DFT results

Q: What does WC give for BeZn2S2Se [P3m1]?
A: The hole mass (harmonic mean over directions) is 0.350 m_e.